IrO2 (101) on a monoclinic ZrO2 (110) substrate | r2SCAN+rVV10 | closest atomic contact across the interface: 2.01 angstrom | interface dipole potential: 1.11 eV
Al (111) on a CaO2H2 (0001) substrate | r2SCAN+rVV10 | closest atomic contact across the interface: 2.63 angstrom | interface dipole potential: 0.571 eV
ScSe (100) on an InSb (110) substrate | r2SCAN+rVV10 | closest atomic contact across the interface: 2.85 angstrom | interface dipole potential: -1.56 eV
Pt (111) on a TiNiSn (110) substrate, lattice match 2 | r2SCAN+rVV10 | closest atomic contact across the interface: 2.45 angstrom | interface dipole potential: 1.55 eV
Cu3Sn (001) on a triclinic HfZrO4 (101) [baddeleyite (-101)] substrate | r2SCAN+rVV10 | closest atomic contact across the interface: 1.99 angstrom | interface dipole potential: 0.507 eV
cubic La (100) on a CuGaSe2 (101) substrate | r2SCAN+rVV10 | closest atomic contact across the interface: 2.62 angstrom | interface dipole potential: -1.36 eV
SrMg2N2 (10-11) on a trigonal SiO2 (10-10) substrate | r2SCAN+rVV10 | closest atomic contact across the interface: 1.64 angstrom
CrSi2 (10-10) on a CuGaSe2 (110) substrate | r2SCAN+rVV10 | closest atomic contact across the interface: 2.29 angstrom